{"formula": "MgBeSn₂P₄", "sg": "#82", "case": "(112) slab, outermost layer 2 P (out of 3 P), subsurface MgBeSn₂ and, on the other side, outermost layer P (out of 3 P), subsurface P", "xc": "DFT-r2SCAN", "average surface energy [J m⁻²]": 1.11, "mean tensile surface stress averaged over in-plane directions [N/m]": 0.6}
{"formula": "CaCu5-type YbNi₅", "case": "(101̄1) slab, outermost layer half a layer of Ni, subsurface Ni and Ni and, on the other side, outermost layer half a layer of Ni, subsurface YbNi₂", "xc": "DFT-r2SCAN", "average surface energy [J m⁻²]": 2.12, "mean tensile surface stress averaged over in-plane directions [N/m]": 1.4}
{"formula": "Ba₂SrMoO₆", "sg": "#12", "case": "(111̄) slab, outermost layer O, subsurface 2 Ba and, on the other side, outermost layer O, subsurface SrMoO₂", "xc": "DFT-r2SCAN", "average surface energy [J m⁻²]": 0.78, "E − E_VBM of occupied surface states [eV]": 0.42, "mean tensile surface stress averaged over in-plane directions [N/m]": 1.0}
{"formula": "ZrMnRh₂", "sg": "#123", "case": "(100) slab, outermost layer ZrRh, subsurface MnRh and, on the other side, outermost layer MnRh, subsurface ZrRh", "xc": "DFT-r2SCAN", "average surface energy [J m⁻²]": 2.04, "mean tensile surface stress averaged over in-plane directions [N/m]": 2.6}
{"formula": "TiMn₂ Laves phase", "case": "(0001) slab, outermost layer Mn, subsurface Ti and, on the other side, outermost layer Ti, subsurface 3 Mn", "xc": "DFT-r2SCAN", "average surface energy [J m⁻²]": 2.58, "mean tensile surface stress averaged over in-plane directions [N/m]": -1.0}
{"formula": "Ba2YbSbO6", "sg": "Fm-3m", "case": "(100) surface, ending in YbSbO4 over O and, on the other side, ending in O over 2 Ba", "xc": "DFT-r2SCAN", "average surface energy [J m⁻²]": 1.17, "mean tensile surface stress averaged over in-plane directions [N/m]": 1.7}
{"formula": "Zr5Al3", "sg": "P63/mcm", "case": "(0001) surface, ending in 2 Zr over Zr3Al3 and, on the other side, ending in Zr3Al3 over 2 Zr", "xc": "DFT-r2SCAN", "average surface energy [J m⁻²]": 1.70, "mean tensile surface stress averaged over in-plane directions [N/m]": 1.0}
{"formula": "Al₄Cr₂O₉", "sg": "#165", "case": "(0001) slab, outermost layer Cr, subsurface 3 O and, on the other side, outermost layer Al, subsurface 3 O", "xc": "r²SCAN+U", "average surface energy [J m⁻²]": 1.85, "E − E_VBM of occupied surface states [eV]": 0.22, "unoccupied surface-state position below the conduction band edge [eV]": 1.26, "mean tensile surface stress averaged over in-plane directions [N/m]": -2.2}